formula, space group, system, functional, remark, result, lab value
SnSi7, P-43m, "+1% biaxial strain in the (001) plane, other dimensions held", LDA, doubtful: the gap is so narrow that the bands may be crossed or inverted, calculated Eg^dir 0.123 eV, -
Fe2GeN4, Fd-3m, -, GGA-PBEsol, -, D(E) averaged from about 0.4 eV below to about 0.4 eV above EF 0.530 states/eV per atom; spin polarisation in the vicinity of the Fermi level -62.70 %; largest single-site spin moment (m_max) 1.641 Bohr magnetons, -
Ti3Ta3Al2C4, P3m1, -, MACE-MPA-0 (machine-learned potential), -, lowest q = 0 optical phonon frequency ν_opt (minus sign if imaginary) 55.84 1/cm, -
K2AgCoF6, Fm-3m, "(001) biaxial strain, ε = +1%", GGA-PBE, "doubtful: the cells may differ in a second way, such as a distortion that only some of them made, so their differences needn't come from the stated change", D(E) averaged from about 0.2 eV below to about 0.2 eV above EF 0.683 states/eV per atom; spin polarisation in the vicinity of the Fermi level -57.65 %; largest single-site spin moment (m_max) 2.703 Bohr magnetons; total energy per atom referenced to zero strain -5.492 meV atom⁻¹; mean in-plane stress σ∥ (positive = tensile) 0.613 GPa, -
titania, P3221, -, AM05, -, electron effective mass m* 1.14 m₀, "TiO2 (anatase, I41/amd): electron mass = 1 m_e (single crystal)"
Pb2NbTiO6, P4/mmm, -, GGA-PBE, -, net magnetic moment μ 0.01 Bohr magnetons per atom, -
ScRe2, P63/mmc, -, GGA-PBE, -, volumetric mass density 13.34 g/cm3; average nearest-neighbor distance ⟨dNN⟩ 2.745 Å; unit cell dimension a 5.288 Å; cell length c 8.584 Å; average Sc-site bond length (16 nearest neighbors) 3.124 Å, "a = 5.27, c = 8.59 Å (MgZn2 type)"
actinium trichloride, P63/m, fixed AcBr3 cell, r²SCAN+D4, -, calculated bandgap energy 5.65 eV, -